DFT results

- Ti4CrMoN6 (space group C2/m): DFT (PBEsol) (remark: doubtful: the cell and its end members may not have kept one structure) mixing enthalpy with respect to Immm Ti2CrN3 and Immm Ti2MoN3 5.869 meV per atom